Computed values

Zn2In3VO9 (Cm) was studied in hybrid DFT (HSE06), where its calculated min. direct gap equals 3.57 eV and its theoretical density equals 6.28 g/cm³.
Within r2SCAN+rVV10, Cs2CdSiSe4 (Fddd) is found to have a calculated min. direct gap of 2.85 eV.
Within r2SCAN+U, PtVO4 (Cmmm) is found to have a calculated min. direct gap of 0.12 eV.
Li3AuCdAlAs3 (C2221) was studied in hybrid DFT (HSE06), where its calculated min. direct gap equals 0.77 eV, its theoretical density equals 5.74 g/cm³ and its energy relative to competing phases equals 33 meV per atom.
CsIn5Te8 (P2) was studied in hybrid DFT (HSE06), where its calculated min. direct gap equals 1.47 eV.
B5PS (P63mc) was studied in hybrid DFT (HSE06), where its calculated min. direct gap equals 2.69 eV.
Within hybrid DFT (HSE06), Y3AlTe6 (Cmc21) is found to have a calculated min. direct gap of 1.71 eV.
Within hybrid DFT (HSE06), CuSbTeSe (P3m1) is found to have a calculated min. direct gap of 1.17 eV and a theoretical density of 6.21 g/cm³.